DFT results

1. m-HfO2(-111), clean surface, reaction Hf* + TaF5(g) → [1 Ta in Hf's place, with 1 F adsorbed]* + HfF4(g) at a top Hf atom (originally bonded to 6 O), 1.31 nm² cell: RPBE//r²SCAN+rVV10 (remark: not checked against measurements) energy change of the conversion reaction -0.55 eV